DFT results

- Cd15O8ReTe8 (C2, no. 5): r²SCANh V/N 23.6 Å³/atom
- O6SrTeZr (P312, no. 149): TASK calculated difference between the minimum direct gap and the fundamental gap with the TASK functional 0.06 eV
- CoMn5 (Cmmm, no. 65): DFT (r2SCAN) site magnetic moment (max.) 3.63 μ_B, magnetization 0.00 T, Fermi-level spin polarization magnitude 0.00 %
- O6Sc3V (Ia-3, no. 206): r²SCAN+U V/N 11.5 Å³/atom
- CaNi2Si2 (I4/mmm), (103) surface, no spin: DFT (r2SCAN) vacuum work function 3.83 eV
- Hf2N3Zr2 (C2/m, no. 12), (001) slab: DFT (PBEsol) surface energy γ 2.19 J/m²
- weberite-type La3O7Ta, (101) slab, slab: large: RPBE adsorption energy of OH calculated with the RPBE functional 1.18 eV
- C9La7Os4 (C2/m, no. 12): DFT (r2SCAN) theoretical density 8.35 g/cc, formation energy ΔEcp relative to the most competing phases -47 meV atom⁻¹, cohesion energy 6.83 eV/atom, DOS at EF 0.32 per eV per atom
- CaLa2O6Sn (R-3, no. 148), (11-20) slab: DFT (r2SCAN) IP 5.67 eV
- AgGa7O28Si8 (P1, no. 1), (-111) slab: DFT (r2SCAN) (remark: may be polar) surface energy γ 1.16 J/m²
- GeIr2Tb2 (C2/c, no. 15), (11-1) slab: DFT (r2SCAN) surface energy γ 1.27 J/m²
- CaCu9Ga2 (I4_1/amd, no. 141): DFT (r2SCAN) magnetic moment per atom 0.00 μ_B/atom
- tetragonal double perovskite CdO6Sr2W: hybrid DFT (HSE06) magnetic moment per atom 0.00 μ_B/atom
- Mg (P4132), (110) surface: r²SCAN+rVV10 vacuum work function 3.75 eV; vs lab value: Mg (P63/mmc): work function 3.7 eV (approximate value)
- Ba5Ta4O15 (P-3m1), ion: Cu, by: interstitial, directions: 1: r²SCAN (on a learned potential's structures, which DFT didn't relax again where its forces were small, with any size correction from that potential's own relaxations) migration energy Em of Cu_i along the easiest route 1.72 eV
- LiZr15N16 (Im-3m), no spin: DFT (r2SCAN) formation energy -1.91 eV/atom
- CuIn3Sc5 (P6_3/mcm, no. 193), (11-20) slab: r²SCAN+rVV10 vacuum work function 4.01 eV
- Al6Mg4O12Te (I-43m, no. 217), (211) slab: DFT (r2SCAN) surface energy γ 1.60 J/m²
- Ca16CrO32Si7 (P1, no. 1), (100) slab: DFT (r2SCAN) surface energy γ 1.02 J/m²
- La3LuSe6 (Pnnm, no. 58): DFT (r2SCAN) G 32 GPa, modulus of elasticity in tension 81 GPa
- OsSiTi (Ima2, no. 46): DFT (r2SCAN) theoretical density 10.35 g/cc, formation energy ΔEcp relative to the most competing phases -93 meV atom⁻¹, cohesion energy 6.66 eV/atom, DOS at EF 0.28 per eV per atom
- LiSr2ReN4 (P21/m): DFT (r2SCAN) G 45 GPa, modulus of elasticity in tension 114 GPa
- Ca4MnO5 (C2/m), (201) surface: r²SCAN+U surface energy γ 0.99 J/m²
- Ag3Sb2Sr (P-3m1, no. 164): DFT (r2SCAN) V/N 24.7 Å³/atom